DFT results

formula & space group & case & method & remark & electron effective mass m* [m₀] \\
\hline
LiC & Immm & (001) in-plane biaxial strain of -1% & GLLB-SC & doubtful & 0.75 \\
InGa2Al2N5 & R3m & uniaxial [1-100] strain of +3% & mBJ & - & 0.28 \\